First-principles data

AlBa2S6Ta [R-3m] by r²SCAN => minimum Al–S interatomic distance 2.39 Å, minimum Ta–S interatomic distance 2.43 Å, minimum Ba–S interatomic distance 3.42 Å
Ca2GaIrO6 [C2/m] by r2SCAN shifted to the HSE06 gap => refractive index (589 nm, 39° from c) 1.62, index of refraction at 589 nm along a principal axis tilted 24° from a 1.85, n(589 nm) at 37° from the b axis 2.72